## ordered CdSe0.75Te0.25 (Amm2), neutral Se_{i}, 32-atom cell, chemical potentials of the pure elements
DFT-HSE06 results
remark: doubtful: it includes the strain energy of another functional's geometry
formation energy: 1.29 eV

## Ba3YFe2O9 (P-3m1), neutral Ba interstitial, 30-atom cell, from the pure elements
DFT-PBEsol results
remark: doubtful
formation energy: 5.48 eV

## Si6TaV2 (C222), neutral Vac_{V}, 36-atom cell, chemical potentials of the pure elements
DFT-HSE06 results
remark: doubtful: it includes the strain energy of another functional's geometry
formation energy: 3.74 eV

## AsBi2Se (R-3m), neutral As_{Bi}, 28-atom cell, chemical potentials of the pure elements
DFT-r2SCAN results
formation energy: 0.30 eV

## Mo6Ta5Zr (C2/m), neutral V_{Mo} (14-fold site), 24-atom cell, chemical potentials of the pure elements
SevenNet-l3i5 (machine-learned potential) results
formation energy: 2.61 eV

## MoRh7 (Fm-3m), neutral V_{Rh} (next to 2 Mo and 10 Rh), Mo-rich case, periodic cell with 32 atoms
DFT-r2SCAN results
formation energy: 2.03 eV

## As4AuBa2Cu3 (P-4m2), neutral V_{As} (site 2 of 3), 40-atom cell, chemical potentials of the pure elements
SevenNet-l3i5 (machine-learned potential) results
formation energy: 0.50 eV

## Al3As2P (C2), neutral V_{Al} (site 3 of 3), 48-atom cell, chemical potentials of the pure elements
DFT-r2SCAN results
remark: doubtful
formation energy: 4.98 eV

## AsGaInSb (Pmm2), neutral As_{i}, 24-atom cell, chemical potentials of the pure elements
DFT (LDA) results
remark: doubtful: it includes the strain energy of another functional's geometry
formation energy: 2.06 eV

## IrNaS2 (P-3m1), neutral V_{Ir}, 36-atom cell, chemical potentials of the pure elements
optPBE-vdW results
formation energy: 1.96 eV

## VTa4NbC6 (P3m1), neutral Nb vacancy, 48-atom cell, from the pure elements
DFT-HSE06 results
remark: doubtful: it includes the strain energy of another functional's geometry
formation energy: 4.60 eV

## AgInGa2 (P4/mmm), neutral Ga-on-Ag antisite, 32-atom cell, from the pure elements
DFT (LDA) results
remark: doubtful: it includes the strain energy of another functional's geometry
formation energy: 0.05 eV